At the HSE06 level, Ga2InSe4 (space group P-42m, no. 111) shows a calculated E_gap of 0.0 eV.